Calculated properties

Task: estimate the r²SCAN result for RhOsLa<sub>2</sub>Si<sub>4</sub> [Amm2] (+1% uniaxial deformation along [100]).
Answer: a 4.175 Å, lattice parameter b 4.262 Å, unit-cell edge length c 17.23 Å, crystal density 7.402 g/cc, mean distance to the closest neighbouring atom 2.598 Å and minimum first-shell distance around Os 2.383 Å

Q: What does MGGAC give for Ag<sub>2</sub>Cs<sub>4</sub>PAs [Amm2] (remark: doubtful)?
A: The average electron effective mass is 0.55 m₀.

Q: What does r²SCAN give for AlTa [Pm-3m] (remark: doubtful)?
A: The mean magnitude of the group velocity on the Fermi surface is 4.789 10⁵ m/s.

Q: What does HSE06 give for Hf2CN4 [P-3m1]?
A: The formation energy per atom is -1.17 eV atom⁻¹.

Task: estimate the SevenNet-l3i5 (machine-learned potential) result for CoAg<sub>2</sub>Sr<sub>2</sub>O<sub>2</sub>Se<sub>2</sub> [I4/mmm].
Answer: bulk modulus B<sub>0</sub> 63 GPa

Q: What does r²SCAN give for GaCo<sub>6</sub>MgC<sub>2</sub> [Fm-3m] (-3% uniaxial deformation along [111])?
A: The magnetic moment per atom is 0.51 μ_B/atom.

Task: estimate the PBEsol result for CuCo<sub>9</sub>WNb [R3m].
Answer: isotropic aggregate V<sub>S</sub> 3.185 km s⁻¹ and Debye temperature from elastic constants 473.5 K

Q: What does PBEsol give for GaCoFe [P3m1]?
A: The computed electronic band gap is 0.00 eV.